Calculations on a free-standing (101) film of 8 cation layers cut from polar orthorhombic (Pca21) Hf0.5Zr0.5O2 (polar axis c, Hf and Zr in alternate planes, 1×2 cell, with 1 × (OH⁻ added on the positive face and H⁺ added on the negative face) per 74 Å² cell) with r²SCAN+rVV10 (remark: not checked against measurements) yield an ECN of cation layer 1 from the P+ surface of 5.2, an ECN of cation layer 2 from the P+ surface of 6.4, an ECN of cation layer 3 from the P+ surface of 6.7, an ECN of cation layer 4 from the P+ surface of 6.7, an ECN of cation layer 5 from the P+ surface of 6.6 and an ECN of cation layer 6 from the P+ surface of 6.7.
With LAK on r²SCAN geometries, we obtain for Lu-substituted β-Ga2O3 (C2/m, Lu on Ga sites, Lu/(Lu+Ga) = 8.33 at.%, 3.2×10²¹ cm⁻³) (periodic neutral impurity centers, 6 O in the first coordination shell, pristine r2SCAN lattice vectors, non-SOC calculation) (remark: not checked against measurements) a ΔEV on doping (host-core aligned) of -0.056 eV, an unfolded spectral weight of the valence band maximum of 94 %, a fraction of the valence band edge state on lutetium of 0.4 %, a change in CBM energy due to doping, with the host atom cores as reference of 0.249 eV, an unfolded spectral weight of the conduction band minimum of 93 % and a projection of the CBM state onto Lu of 2.4 %.
Calculations on P_{i} in rutile F2Mg (space group P4_2/mnm, #136) with DFT-HSE06 yield a nearest-neighbour P–F distance, charge state +5 of 1.61 Å, a nearest-neighbour P–F distance, charge state +3 of 1.57 Å, a nearest-neighbour P–F distance, charge state +2 of 1.67 Å, a nearest-neighbour P–F distance, charge state +1 of 1.82 Å, a nearest-neighbour P–F distance, charge state 0 of 1.64 Å and a nearest-neighbour P–F distance, charge state -1 of 1.74 Å.
Calculations on the reaction WOF4(g) + 5/2 Si2H6(g) → WSi2(s) + 2 SiF2(g) + SiO(g) + 15/2 H2(g) with RPBE//rev-vdW-DF2 (remark: this method missed its lab check, putting depositions too far uphill) yield an electronic reaction energy ΔEr of 0.44 eV, a Gibbs reaction energy at 200 °C, all gases at 1 bar each of -3.83 eV, a Gibbs reaction energy at 300 °C, all gases at 1 bar each of -4.64 eV and a Gibbs reaction energy at 400 °C, all gases at 1 bar each of -5.44 eV.
Calculations on AlHMe2 adsorbed on Si0.5Ge0.5(100)-(2×1), with one H on each dimer atom (not dissociated, surface concentration 0.82E14 cm-2) with r²SCAN+rVV10 (remark: one random arrangement of the alloy) yield a net charge of the adsorbed species by Bader partitioning of 0.03 e and a vacuum level shift ΔE_vac due to adsorption of 0.04 eV.
With transition-state theory on rev-vdW-DF2//r²SCAN+rVV10, we obtain for the reaction [C2H3O2]* + MoO2(acac)2 → acac* + [C2H3O2]MoO2(acac) (MoO2(acac)2 = bis(acetylacetonato)dioxomolybdenum) at a full inhibitor layer of acetic acid (bound by AcOH + NH2* → C2H3O2* + NH3; 4.3 per nm²), less one molecule per cell, on a-Si3N4 with 4.3 NH2/nm² and 4.3 NH/nm² (at a gas pressure of 10 Pa, in a 1.16 nm² simulation cell) (remark: not checked against measurements; a higher saddle may lie on the way; a structure isn't fully relaxed; crowded by its periodic images; from a constrained structure, not a true saddle; its edge-sharing tetrahedra may be unusually reactive; one patch of a glass that a learned potential made; the slab has a lower form; with estimated vibrations) a decadic logarithm of the rate coefficient in s⁻¹ for reaction out of the adsorbed state at 250 °C of -21.0.
Calculations on one impact of a neutral 25 eV Ar atom on dimerized Si(100) (2×1) with a single F chemisorbed on every dimer atom (incident along the normal, aimed at a point 0.1 Å from the highest Si atom, on a line that passes 0.59 Å from F 1.5 Å above the top and 0.10 Å from Si at the top, slab at 0 K) with r²SCAN+rVV10 on r²SCAN geometries (remark: not checked against measurements; one trajectory, not a mean) yield an E(relaxed slab) + E(departed species at rest) − E(initial slab) − E(free projectile) of 3.09 eV.
With DFT-HSE06, we obtain for the •Si≡Si3 defect near the Al2O3/Si(001) interface (0.9 Å into the Si from interface 1, the upper (001) face of Si against Al2O3, total charge 0, reaction: Si-H + H2O → Si-OH + H2) (remark: one path at one site in one model; a route with other bond changes is lower; an end point may not be fully relaxed; more than one step, with one saddle converged; the path dips below its end; not checked against measurements) a backward barrier of 0.91 eV.
Calculations on the gas-phase reaction As(OMe)3 → AsH(OMe)2 + HCHO with ωB97M-V//PBE0-D3(BJ) (remark: not checked against measurements) yield a 298 K reaction enthalpy of 129.8 kJ/mol, a Gibbs free energy of reaction at 298 K and 1 bar of 84 kJ/mol, a Gibbs free energy of reaction at 500 K and 1 bar of 51 kJ/mol and a Gibbs free energy of reaction at 700 K and 1 bar of 18 kJ/mol.
With ωB97M-V//ωB97X-D3(BJ), we obtain for the gas-phase reaction Se(SiH3)Cl⁻ → SeCl + SiH3⁻ (remark: not checked against measurements) an energy of dissociation at 0 K of 3.49 eV.
Calculations on an O atom (neighbours Ga at 1.84 Å (which has 4 O), In at 2.08 Å (6 O), In at 2.23 Å (7 O), In at 2.37 Å (6 O)) in amorphous indium-gallium oxide (1:1 In:Ga) (defect-free, melt-quenched sample 4, broadened by 1 eV, energy scale aligned to the experimental peak of ZnO) with LAK with a full core hole on r²SCAN geometries (remark: such values missed their lab check; a learned potential made the glass) yield a photon energy at which the O K-edge absorption cross section first reaches 0.25 Mb of 532.09 eV, an O K-edge absorption centroid position in the 528–548 eV window of 538.54 eV, an energy position of peak 1 of 2 in the O K-edge X-ray absorption near-edge structure of 534.3 eV and an O K-edge XAS peak position (peak 2 of 2) of 537.5 eV.
With DFT-HSE06, we obtain for the nitrogen-on-oxygen substitutional defect in amorphous indium-gallium-zinc oxide (In:Ga:Zn molar ratio of 5:1:3) (at an O site with original bond lengths of 1.91 and 1.99 Å (Zn–O) and 2.25 Å (In–O)) (remark: a learned potential made the glass; not checked against measurements, and a related check on crystals missed; a single hole may be bound too weakly; one site in one model) an effective two-electron correlation energy (U_eff) of -0.50 eV.